DFT results

## pristine Cu(111), reaction Ru(EtCp)2 → Ru(EtCp)* + EtCp* (Ru(EtCp)2 = bis(ethylcyclopentadienyl)ruthenium) at a full inhibitor layer of (dimethylamino)dimethyl(octyl)silane (bound by SiMe2(nOct)(NMe2) → SiC12H28N* + ½ H2; 1.3 per nm²), 1.48 nm² cell, gas at 10 Pa
transition-state theory on optB88-vdW//r2SCAN+rVV10 results
remark: not checked against measurements; a surface atom is drawn up, over an unknown barrier; from a constrained structure, not a true saddle; with estimated vibrations
log k (base 10, k in s⁻¹) for the surface reaction from the adsorbed state at 250 °C: -17.8

## pristine Co(0001), reaction [C4H10O3P]* + Ru(tmm)(CO)3 → [C4H10O3P]Ru(tmm)(CO)2* + CO (Ru(tmm)(CO)3 = tricarbonyl(trimethylenemethane)ruthenium) at a full inhibitor layer of butylphosphonic acid (bound by BuPO3H2 → PC4H10O3* + ½ H2; 5.4 per nm²), 1.47 nm² cell, gas at 10 Pa
transition-state theory on rev-vdW-DF2//r2SCAN+rVV10 results
remark: not checked against measurements; a structure isn't fully relaxed; from a constrained structure, not a true saddle; with estimated vibrations
log k (base 10, k in s⁻¹) for the surface reaction from the adsorbed state at 250 °C: -53.8

## aminated monoclinic HfO2(001), with 3.8 bridging NH2 and 3.8 bridging OH per nm², reaction O-H* + MoO2Cl2 → O-MoO2Cl* + HCl at a full inhibitor layer of aniline (bound by aniline + NH2* → C6H6N* + NH3; 3.8 per nm²), 1.06 nm² cell, gas at 10 Pa
transition-state theory on optB88-vdW//r2SCAN+rVV10 results
remark: not checked against measurements; from a constrained structure, not a true saddle; the slab has a lower form; with estimated vibrations
log k (base 10, k in s⁻¹) for the surface reaction from the adsorbed state at 400 °C: -1.4

## amorphous SiO2 with 4.1 F per nm², reaction F* + Hf(MeCp)2Me(OMe) → Me* + Hf(MeCp)2F(OMe) (Hf(MeCp)2Me(OMe) = methoxo(methyl)bis(methylcyclopentadienyl)hafnium), 1.45 nm² cell, gas at 10 Pa
transition-state theory on HSE06-D3(BJ)//r2SCAN+rVV10 results
remark: r2SCAN+rVV10 missed its lab check on sticking probabilities; a lower path may exist; one patch of a glass that a learned potential made; the adsorbed molecule has a nearly broken bond; the slab has a lower form; with estimated vibrations
log k (base 10, k in s⁻¹) for the surface reaction from the adsorbed state at 250 °C: 1.0

## pristine W(110), reaction Mo(cht)(CO)3 → Mo(cht)(CO)2* + CO* (Mo(cht)(CO)3 = tricarbonyl(cycloheptatriene)molybdenum) at a full inhibitor layer of butanethiol (bound by BuSH → C4H9S* + ½ H2; 6.1 per nm²), 1.48 nm² cell, gas at 10 Pa
transition-state theory on optB88-vdW//r2SCAN+rVV10 results
remark: not checked against measurements; from a constrained structure, not a true saddle; its electronic state is in doubt; the inhibitors move aside, over an unknown barrier; with estimated vibrations
log k (base 10, k in s⁻¹) for the surface reaction from the adsorbed state at 250 °C: -66.4

## bare Ru(0001), reaction [C6H17N2Si]* + Ru(acac)3 → acac* + [C6H17N2Si]Ru(acac)2* (Ru(acac)3 = tris(acetylacetonato)ruthenium) at a full inhibitor layer of bis(dimethylamino)dimethylsilane (bound by SiMe2(NMe2)2 → SiC6H17N2* + ½ H2; 1.9 per nm²), 1.57 nm² cell, gas at 10 Pa
transition-state theory on rev-vdW-DF2//r2SCAN+rVV10 results
remark: not checked against measurements; from a constrained structure, not a true saddle; with estimated vibrations
log k (base 10, k in s⁻¹) for the surface reaction from the adsorbed state at 250 °C: -22.7

## bare TiN(100), reaction [C11H19O2]* + Ru(tmm)(CO)3 → [C11H19O2]Ru(tmm)(CO)2* + CO (Ru(tmm)(CO)3 = tricarbonyl(trimethylenemethane)ruthenium) at a full inhibitor layer of 2,2,6,6-tetramethyl-3,5-heptanedione (enol) (bound by Hthd → C11H19O2* + ½ H2; 1.7 per nm²), 1.78 nm² cell, gas at 10 Pa
transition-state theory on optB88-vdW//r2SCAN+rVV10 results
remark: not checked against measurements; from a constrained structure, not a true saddle; with estimated vibrations
log k (base 10, k in s⁻¹) for the surface reaction from the adsorbed state at 250 °C: -31.5

## amorphous Al2O3 with 7.2×10¹⁴ OH/cm², reaction GeCl4 → GeCl3* + Cl* (with one of the surface's OH pulled off it and onto the Ge, so that the unit has no bond to the surface), 1.11 nm² cell, gas at 10 Pa
transition-state theory on rev-vdW-DF2//r2SCAN+rVV10 results
remark: this method missed its lab check on sticking probabilities; a lower path may exist; includes a surface proton's move; one patch of a glass that a learned potential made; the saddle may be that of another motion; the slab has a lower form; with estimated vibrations
log k (base 10, k in s⁻¹) for the surface reaction from the adsorbed state at 250 °C: 5.1